Calculated properties

Q: What does r²SCAN+rVV10 give for Sc2GeTe4 [R-3m, No. 166]?
A: The net moment is 0.0 μB per atom.

Task: estimate the r²SCAN+U result for Li12Fe4SbO32H4P7 [P1, No. 1] (remark: the magnetic order is undecided).
Answer: net moment 0.0 μB per atom

Task: estimate the B3LYP result for Au31CuS16 [R-3m, No. 166].
Answer: net moment 0.0 μB per atom

Task: estimate the r2SCAN result for Ca2Cu4GaSi3 [P4mm].
Answer: net moment 0.0 μB per atom